Calculated properties

## Bi2InSbS6 (Cm), 2D form, 1 ML
PBE+D3 results
conduction band minimum below the vacuum level: 5.25 eV

## diamond-cubic Ge (Fd-3m), (001) facet, 21.3 Å thick hydrogen-passivated film
PBE+D3(BJ) results
conduction band minimum below the vacuum level: 3.88 eV

## SnGeSe4 (C2/m), 2D form, 1 ML
optB86b-vdW results
conduction band minimum below the vacuum level: 5.65 eV

## SiSSe (P3m1), 2D form, 5 ML
r2SCAN+D3(BJ) results
remark: doubtful
conduction band minimum below the vacuum level: 6.13 eV